BeZnTe2 (space group Pm) (Pm order with 50% unlike pairs) was studied in MACE-MPA-0 (machine-learned potential), where its total energy with respect to the Pna21-ordered phase equals 14.84 meV atom⁻¹.